At the TM level, intermetallic NbRuAl (Cmcm) (on the lattice of ZrRuAl) shows a density of states within about 0.2 eV of the Fermi level of 0.577 states/eV per atom.

At the TM level, intermetallic TiRu2In (Fm-3m) shows a density of states within about 0.2 eV of the Fermi level of 1.002 states/eV per atom and a mean Fermi velocity of 2.710 10⁵ m/s.